Calculated properties

gas-phase dissociative electron attachment e⁻ + SiCl2(OSiMe3) → SiCl(OSiMe3) + Cl⁻ by ωB97M-V//ωB97X-D3(BJ) (remark: not checked against measurements) => thermochemical threshold energy at 0 K -0.94 eV
gas-phase EI fragmentation pathway PdF2 + e⁻ → PdF + F⁺ + 2e⁻ by CCSD(T)//ωB97X-D3(BJ) (remark: not checked against measurements; a ground state's spin is unsure) => thermochemical threshold energy at 0 K 20.38 eV
gas-phase EI fragmentation pathway TiCl(NH3) + e⁻ → Ti(NH3) + Cl⁺ + 2e⁻ by r²SCAN-D4//ωB97X-D3(BJ) (remark: not checked against measurements; a ground state's spin is unsure) => thermochemical threshold energy at 0 K 18.35 eV
the gas-phase dissociative electron attachment e⁻ + MoOFCl → MoOCl + F⁻ by ωB97M-V//ωB97X-D3(BJ) (remark: not checked against measurements) => thermochemical threshold energy at 0 K 2.31 eV